First-principles data

compound & case & theory & remark & result \\
\hline
nitrogen at the coincidence-lattice interface between the (111) face of Ir and the (001) face of TiN & one solute atom per 1.02 nm², matched at 16:11 surface cells, rotated by 4.3°, TiN strained by 3.6% and 0.3% & r²SCAN & not checked against measurements; an idealized interface, with no sites tried inside the TiN & E$_{seg}$,min (from a bulk Ir interstitial site, negative if bound) -1.98 eV \\
AlN(0001) with a 3:4 ratio of adsorbed F to top-layer Al & surface Al atom (bonded to 3 N and F; 1.8 Å below the adsorbate-free surface's top heavy atom; Al-N 1.86 to 1.92 Å, Al-F 1.92 Å; one of 2 alike) beside reacted HCl (split into Cl (on Al) and H (on F)), coverage 1.00 per nm² & HSE06 ΔSCF on r2SCAN+rVV10 geometries & its lab check passed, but had no case like this; the slab has an unscreened polarization field; the slab's own field lowers the top's lines by roughly 0.55 eV against the substrate's; other products may be lower & ΔE$_{B}$(Al 2p3/2) relative to the substrate line 0.94 eV \\
a-SiO$_{2}$ (F coverage: 4.1 nm⁻²) & reaction F* + aniline → NHPh* + HF, 1.45 nm² cell, gas at 10 Pa & transition-state theory on HSE06-D3(BJ)//r2SCAN+rVV10 & not checked against measurements; one patch of a glass that a learned potential made; the slab has a lower form & Arrhenius-form activation energy for release of the gaseous product from the surface at 250 °C 0.23 eV; log10 k in s⁻¹ for the product desorption step at 250 °C 12.9 \\
reaction 4/3 AlH3(N(CH3)3)(g) + 1/2 [RuCl4]2(g) → Ru(s) + 4/3 AlCl3(g) + 4/3 N(CH3)3(g) + 2 H2(g) & - & rev-vdW-DF2 & this method missed its lab check, putting depositions too far uphill & ΔE$_{el}$ for the reaction -5.36 eV; ΔG$_{rxn}$ (200 °C, each gas at 1 bar) -7.17 eV; ΔG$_{rxn}$ (300 °C, each gas at 1 bar) -7.52 eV; ΔG$_{rxn}$ (400 °C, each gas at 1 bar) -7.86 eV \\
gas-phase dissociative ionization e⁻ + SiMe(NMe2)3 → Si(NMe2)3 + CH3⁺ + 2 e⁻ & - & ωB97M-V//ωB97X-D3(BJ) & not checked against measurements & thermochemical threshold at 0 K 13.78 eV \\
amorphous-phase InGaZnO$_{4}$ & O atom (bonded to 2 Ga and 1 Zn; 2.82 Å from the defect) (the higher in coupling of 2 such) at an O vacancy holding one H (charge -1; as H on metal; the missing O was bonded to 2 Ga and 1 Zn; nearest metals Ga at 1.6 Å, Zn at 1.6 Å, Ga at 1.9 Å, Zn at 3.6 Å and Ga at 3.8 Å) & r²SCAN & such values missed their lab check; a learned potential made the glass; metals trap two of the electrons, and in HSE06 such forms are almost never as stable as charge +1; includes a lasting rearrangement of the glass & nuclear quadrupole coupling constant C_Q of ¹⁷O 4.94 MHz; asymmetry parameter η of the electric field gradient tensor 0.31 \\
decomposition of adsorbed C$_{2}$H$_{5}$ to adsorbed CH$_{3}$ and adsorbed CH$_{2}$ on the Ir(111) surface & - & optB88-vdW//rev-vdW-DF2 & the same calculation in rev-vdW-DF2 missed its lab check & transition-state energy relative to the adsorbed reactant 1.50 eV \\
gas-phase dissociative ionization e⁻ + SiMe3(vinyl) → SiMe2(vinyl) + CH3⁺ + 2 e⁻ & - & r2SCAN-D4//ωB97X-D3(BJ) & not checked against measurements & thermochemical threshold at 0 K 13.65 eV \\